Simulation summary

DFT (LDA) predicts that L10 NiFe [P4/mmm] (remark: doubtful: it includes the strain energy of another functional's geometry) has an enthalpy of formation of -0.01 eV/atom.